Simulation summary

Compound  Space group  Theory  Remark  Result  measured
Ni4Si  I4/m  r2SCAN meta-GGA  the magnetic order is undecided  net moment 0.00 μB/atom  -
CoPt  R-3m  r2SCAN meta-GGA  -  largest atomic moment 2.10 μB; magnetisation 0.97 T; size of the spin polarisation at Fermi level 55 %; lead of parallel spins over the best other order 12.2 meV per magnetic atom  CoPt (CuAuI type, P4/mmm): ordered moment 1.6 μB (for Co, atomically ordered); CoPt (L1_0, P4/mmm): saturation magnetisation 1.01 T
CrLu2O6  C2/c  r2SCAN meta-GGA  -  bulk modulus 100 GPa  -
LaPr2BiO4I4  P4mm  r2SCAN meta-GGA  -  shear modulus 17 GPa; Young's modulus 42 GPa  -